DFT results

| formula | system | theory | remark | result |
|---|---|---|---|---|
| CHCCHCHCCHC on the (10-11) surface of ruthenium | - | RPBE//rev-vdW-DF2 | the same calculation in rev-vdW-DF2 missed its lab check | formation energy (against CH4(g) and H2(g)) 8.21 eV |
| MoCpCl2 adsorbed on Mo(110) | - | RPBE//rev-vdW-DF2 | the same calculation in rev-vdW-DF2 missed its lab check; some starts fell apart, so it may be short-lived | formation energy (against Mo(s), CH4(g), HCl(g) and H2(g)) 3.57 eV |
| one added water molecule (whole or as two hydroxyls) in amorphous InGaZnO4 of low density (5.24 g/cm³) | at a site beside a void where it rests at charge 0 as two hydroxyls, with O bonded to Zn at 2.04 Å, In at 2.15 Å, In at 2.61 Å, and O bonded to Zn at 1.90 Å, Zn at 2.00 Å, Fermi level at the conduction band minimum, against water vapour | DFT (r2SCAN) | a learned potential made the glass; not checked against measurements, and a related check on crystals missed; without dispersion; one site in one model | formation energy (charge 0) -1.44 eV |
| CH2C on the (211) surface of rhodium | - | r2SCAN+rVV10//rev-vdW-DF2 | the same calculation in rev-vdW-DF2 missed its lab check; the slab's lower magnetic state isn't used | formation energy (against CH4(g) and H2(g)) 1.50 eV |